DFT results

PBEsol on r²SCAN+rVV10 geometries predicts that an isolated slab with 6 metal-atom layers built from bulk non-polar Pbcn Hf$_{0.5}$Zr$_{0.5}$O$_{2}$ in the (100) orientation (indices for lattice parameters 4.9, 5.7 and 5.2 Å, cation planes alternately Hf and Zr, ε$_{biaxial}$ = -3%, pristine surfaces) (remark: not checked against measurements; it may have no barrier to the lower form; only metastable) has a γ$_{surf}$ (mean of both faces, relative to the equally strained crystal) of 1.91 J/m², an energy relative to the unstrained bulk monoclinic (P21/c) phase of 723.0 meV per cation and a vacuum-level difference ΔE$_{vac}$ between the two sides (absolute value) of 0.27 eV.